First-principles data

## reactant complex of the gas-phase oxidative addition CoCp(CO) + NH3 → CoH(NH2)Cp(CO), spin multiplicity 3
PW6B95-D3(BJ)//ωB97X-D3(BJ) results
remark: not checked against measurements
enthalpy relative to the separated reactants at 298 K: -49.1 kJ mol⁻¹

## reactant-side complex (gas-phase oxidative addition, Co(CO)2(NO) + Si2H6 → Co(SiH3)2(CO)2(NO)), spin singlet
r²SCAN-D4//ωB97X-D3(BJ) results
remark: not checked against measurements; spin-contaminated
enthalpy relative to the separated reactants at 298 K: -94.4 kJ mol⁻¹

## reactant complex of the gas-phase reaction HF + Si(OH)3(Si(OH)3) → SiH(OH)3 + SiF(OH)3, singlet; second reactant: a molecular model of an oxygen vacancy, which is an Si-Si bond; surface modeled: silica
PW6B95-D3(BJ)//ωB97X-D3(BJ) results
remark: not checked against measurements
enthalpy relative to the separated reactants at 298 K: -44.8 kJ mol⁻¹

## reactant complex of the gas-phase ligand exchange MoH2Cp2 + AlI3 → MoHCp2I + AlHI2, spin singlet
ωB97M-V//ωB97X-D3(BJ) results
remark: not checked against measurements
enthalpy relative to the separated reactants at 298 K: -135.7 kJ mol⁻¹

## product complex (PC) for the ligand exchange TaBr5(g) + AlCl3(g) → TaBr4Cl(g) + AlBrCl2(g), spin singlet
ωB97M-V//ωB97X-D3(BJ) results
remark: not checked against measurements
enthalpy relative to the separated reactants at 298 K: -99.8 kJ mol⁻¹

## the reactant complex of the gas-phase protolysis TiCl4 + HCOOH → Ti(HCOO)Cl3 + HCl, singlet
PW6B95-D3(BJ)//ωB97X-D3(BJ) results
remark: not checked against measurements
enthalpy relative to the separated reactants at 298 K: -35.5 kJ mol⁻¹

## intermediate of the gas-phase ligand exchange Mo(N(CH3)2)4 + Al(CH3)2Cl → Mo(N(CH3)2)3Cl + Al(N(CH3)2)(CH3)2, singlet, with both the reactant and the product bonds
ωB97M-V//ωB97X-D3(BJ) results
remark: not checked against measurements
enthalpy relative to the separated reactants at 298 K: -131.5 kJ mol⁻¹

## reactant complex of the gas-phase reaction Ru(chd)(CO)2 + SiH3NHSiH3 → RuH(N(SiH3)2)(chd)(CO)2, singlet; second reactant: a molecular model of an imide bridge; surface modeled: silicon nitride; chd: 1,3-cyclohexadiene
PW6B95-D3(BJ)//ωB97X-D3(BJ) results
remark: not checked against measurements
enthalpy relative to the separated reactants at 298 K: -111.1 kJ mol⁻¹

## reactant complex (RC) for the addition reaction MoO2Br2 + NH3 → MoO(NH2)(OH)Br2 in the gas phase, spin singlet
PBE0-D3(BJ)//ωB97X-D3(BJ) results
remark: not checked against measurements
enthalpy relative to the separated reactants at 298 K: -65.4 kJ mol⁻¹

## the reactant complex of the gas-phase reaction MoH2Cp2 + HOSiH2OSiH2OH → MoH(OSiH2OSiH2OH)Cp2 + H2, singlet; path: proton relay through the neighboring OH; second reactant: a molecular model of a pair of neighbouring silanols; surface modeled: silica
r²SCAN-D4//ωB97X-D3(BJ) results
remark: not checked against measurements
enthalpy relative to the separated reactants at 298 K: -58.4 kJ mol⁻¹

## product complex of the gas-phase protolysis WH2Cp2 + HI → WH2CpI + CpH, spin singlet
PW6B95-D3(BJ)//ωB97X-D3(BJ) results
remark: not checked against measurements
enthalpy relative to the separated reactants at 298 K: -28.2 kJ mol⁻¹

## the reactant complex of the gas-phase ligand exchange Ir(acac)(CO)2 + Al(C2H5)3 → Ir(C2H5)(CO)2 + Al(C2H5)2(acac), singlet; acac: acetylacetonate
PW6B95-D3(BJ)//ωB97X-D3(BJ) results
remark: not checked against measurements
enthalpy relative to the separated reactants at 298 K: -57.6 kJ mol⁻¹

## reactant adduct in the vapor-phase ligand-exchange step AlH(CH3)2 + AlI3 → Al(CH3)2I + AlHI2, spin singlet
ωB97M-V//ωB97X-D3(BJ) results
remark: not checked against measurements
enthalpy relative to the separated reactants at 298 K: -99.5 kJ mol⁻¹

## ligand-transfer intermediate in the gas-phase reaction SiBr4 + AlH3 → SiHBr3 + AlH2Br, singlet, with both the reactant and the product bonds
PBE0-D3(BJ)//ωB97X-D3(BJ) results
remark: not checked against measurements
enthalpy relative to the separated reactants at 298 K: -12.6 kJ mol⁻¹

## reactant complex of the gas-phase oxidative addition Ir(C2H4)Cp + HCl → IrH(C2H4)CpCl, spin singlet
PW6B95-D3(BJ)//ωB97X-D3(BJ) results
remark: not checked against measurements
enthalpy relative to the separated reactants at 298 K: -44.4 kJ mol⁻¹

## reactant complex of the gas-phase abstraction Co(tmeda)Cl2 + H → Co(CH3N(CH2)CH2CH2N(CH3)CH3)Cl2 + H2, triplet; tmeda: tetramethylethylenediamine
PW6B95-D3(BJ)//ωB97X-D3(BJ) results
remark: not checked against measurements
enthalpy relative to the separated reactants at 298 K: -87.1 kJ mol⁻¹

## reactant complex of the gas-phase abstraction Ru(EtCp)(dmpd) + CH3 → Ru(cyclo[C(CH2CH2)CHCHCHCH])(dmpd) + CH4, doublet; dmpd: 2,4-dimethylpentadienyl
r²SCAN-D4//ωB97X-D3(BJ) results
remark: not checked against measurements
enthalpy relative to the separated reactants at 298 K: -27.7 kJ mol⁻¹

## product complex (PC) for the ligand exchange NbI5(g) + Al(CH3)3(g) → Nb(CH3)I4(g) + Al(CH3)2I(g), spin singlet
r²SCAN-D4//ωB97X-D3(BJ) results
remark: not checked against measurements
enthalpy relative to the separated reactants at 298 K: -79.7 kJ mol⁻¹

## product complex of the gas-phase protolysis IrCp(CO)2 + N2H4 → Ir(NH2NH)(CO)2 + CpH, spin singlet
PBE0-D3(BJ)//ωB97X-D3(BJ) results
remark: not checked against measurements
enthalpy relative to the separated reactants at 298 K: 65.1 kJ mol⁻¹

## product complex (PC) for the ligand exchange RuCl2(CO)3(g) + AlH3(g) → RuHCl(CO)3(g) + AlH2Cl(g), spin singlet
PBE0-D3(BJ)//ωB97X-D3(BJ) results
remark: not checked against measurements
enthalpy relative to the separated reactants at 298 K: -358.0 kJ mol⁻¹

## gas-phase adduct of TaCl5 with CH3OH preceding protonolysis to Ta(CH3O)Cl4 and HCl, spin singlet
ωB97M-V//ωB97X-D3(BJ) results
remark: not checked against measurements
enthalpy relative to the separated reactants at 298 K: -90.0 kJ mol⁻¹

## the reactant complex of the gas-phase protolysis Pt(CH2CHCH2)2 + HCOOH → Pt(CH2CHCH2)(HCOO) + CH3CHCH2, singlet
r²SCAN-D4//ωB97X-D3(BJ) results
remark: not checked against measurements
enthalpy relative to the separated reactants at 298 K: -33.5 kJ mol⁻¹

## product complex (PC) for the ligand exchange TiCl4(g) + AlH3(g) → TiHCl3(g) + AlH2Cl(g), spin singlet
PW6B95-D3(BJ)//ωB97X-D3(BJ) results
remark: not checked against measurements
enthalpy relative to the separated reactants at 298 K: -92.3 kJ mol⁻¹

## the product complex of the gas-phase abstraction MoO2Cl2 + SiCl3 → MoO2Cl + SiCl4, doublet
PW6B95-D3(BJ)//ωB97X-D3(BJ) results
remark: not checked against measurements
enthalpy relative to the separated reactants at 298 K: -70.0 kJ mol⁻¹

## reactant complex of the gas-phase oxygen transfer MoI4 + N2O → MoOI4 + N2, spin multiplicity 3
PW6B95-D3(BJ)//ωB97X-D3(BJ) results
remark: not checked against measurements
enthalpy relative to the separated reactants at 298 K: -8.9 kJ mol⁻¹

## the reactant complex of the gas-phase abstraction TaI5 + SiH3 → TaI4 + SiH3I, doublet
PBE0-D3(BJ)//ωB97X-D3(BJ) results
remark: not checked against measurements; strong spin-orbit coupling is left out
enthalpy relative to the separated reactants at 298 K: -28.3 kJ mol⁻¹

## reactant complex of the gas-phase insertion NbH3Cp2 + SiH2 → NbH2(SiH3)Cp2, spin singlet
PW6B95-D3(BJ)//ωB97X-D3(BJ) results
remark: not checked against measurements
enthalpy relative to the separated reactants at 298 K: -117.1 kJ mol⁻¹

## entrance-channel complex of the gas-phase HfCl4 + SiF(OH)(OSiH3)2 → Hf(OSiF(OSiH3)2)Cl3 + HCl reaction, singlet; second reactant: a molecular model of a silanol beside a fluoride; surface modeled: silica
ωB97M-V//ωB97X-D3(BJ) results
remark: not checked against measurements
enthalpy relative to the separated reactants at 298 K: -75.5 kJ mol⁻¹

## the reactant complex of the gas-phase abstraction Ir(acac)(CO)2 + Cl → Ir(CH3C(O)CHC(CH2)O)(CO)2 + HCl, doublet; acac: acetylacetonate
r²SCAN-D4//ωB97X-D3(BJ) results
remark: not checked against measurements
enthalpy relative to the separated reactants at 298 K: -170.8 kJ mol⁻¹

## prereactive complex in the gas-phase abstraction reaction of Cl atoms with Ga(CH3)3 forming Ga(CH2)(CH3)2 and HCl, total electron spin 1/2
PBE0-D3(BJ)//ωB97X-D3(BJ) results
remark: not checked against measurements
enthalpy relative to the separated reactants at 298 K: -173.7 kJ mol⁻¹

## an intermediate of the gas-phase ligand exchange MoBr4 + BH3 → MoHBr3 + BH2Br, triplet, with both the old and the new bonds
ωB97M-V//ωB97X-D3(BJ) (ωB97X-V for some structures) results
remark: not checked against measurements
enthalpy relative to the separated reactants at 298 K: -71.0 kJ mol⁻¹

## the product complex of the gas-phase reaction Si(CH3)3(NHSi(CH3)3) + Si(OH)(OSiH3)3 → Si(CH3)3(OSi(OSiH3)3) + Si(CH3)3(NH2), singlet; second reactant: a molecular model of a lone silanol; surface modeled: silica
PW6B95-D3(BJ)//ωB97X-D3(BJ) results
remark: not checked against measurements
enthalpy relative to the separated reactants at 298 K: -95.7 kJ mol⁻¹